[r²SCAN+rVV10] Au6Sn7Si3P12 in Cmm2: compression modulus = 85 GPa
[r2SCAN] ScAl3N4 in Pmn2_1: compression modulus = 191 GPa
[r²SCAN+U] AgCuRh2O4 in P-6m2: compression modulus = 171 GPa
[r2SCAN] Y2CTe in Fd-3m: compression modulus = 91 GPa
[r2SCAN] PtAu3 in R-3m: compression modulus = 181 GPa
[r²SCAN+rVV10] LiInSeS in R3m: compression modulus = 52 GPa
[r2SCAN] AcSeS in Pnma: compression modulus = 63 GPa
[r2SCAN] Pr2Ni2O7 in Fd-3m: compression modulus = 186 GPa
[r²SCAN+rVV10] Y2TeSe in R-3m: compression modulus = 75 GPa
[r2SCAN] ScPdZn in Cmcm: compression modulus = 114 GPa
[r2SCAN] Co3Be13Al2 in I-4m2: compression modulus = 159 GPa
[r2SCAN] L12 Mn3Sb: compression modulus = 70 GPa
[PBEsol] Ni3ZnInGa in P-6m2: compression modulus = 133 GPa
[r²SCAN+U] Ra2U2O7 in Cmcm: compression modulus = 96 GPa
[r2SCAN] gallium orthoniobate in C2/m: compression modulus = 188 GPa
[r2SCAN] Zn3GaAl4 in R3m: compression modulus = 87 GPa